1. In-Ga-Zn oxide (amorphous, 2:1:3 metal atomic ratio), H atom (of a hydroxyl; nearest O at 1.051 and 1.40 Å; its O has In at 2.17 Å (which has 6 O), In at 2.28 Å (6 O), In at 2.46 Å (4 O)) at interstitial H (charge -1; as a hydroxyl; nearest metals Zn at 2.4 Å, Zn at 2.5 Å, In at 2.6 Å, In at 2.6 Å and In at 2.7 Å): HSE06 on r2SCAN geometries (remark: such values missed their lab check, which had only other elements; a learned potential made the glass; metals trap two of the electrons, and in HSE06 such forms are almost never as stable as charge +1; includes a lasting rearrangement of the glass) C_Q(²H) 0.103 MHz, asymmetry η_Q of the quadrupole coupling tensor 0.06
2. Mg-doped monoclinic ZrO2 (P21/c) with Mg on 6.25% of cation sites and charge-compensating vacancies on 3.12% of O sites, coherent with the (001) plane of the polar phase at -2% biaxial strain, in its own most stable orientation, one SQS supercell (Zr30Mg2O62): PBEsol (remark: not checked against measurements) calculated band gap (counting any defect levels) 3.70 eV
3. Pt8In2As (P4/mmm), at the r2SCAN equilibrium geometry: r2SCAN ballistic conductance per unit area across the (001) plane 0.315 ×10¹⁵ S/m², ballistic conductance per unit area across the (100) plane 0.354 ×10¹⁵ S/m², ballistic conductance per unit area across the (110) plane 0.363 ×10¹⁵ S/m², ballistic conductance per unit area across the (101) plane 0.354 ×10¹⁵ S/m², ballistic conductance per unit area across the (111) plane 0.362 ×10¹⁵ S/m²
4. zincblende GaAs (F-43m), complex of B incorporated on the Ga sublattice and the H interstitial, charge 0, C3v symmetry, local vibrational mode: the highest of 4, mainly a stretch of B-H: RPBE at r2SCAN's lattice harmonic frequency calculated in the 64-atom host supercell with one k-point 1983 cm^-1